IrCo5V2Ti4 in #8 by r2SCAN => volume per atom 13.2 Å^3/atom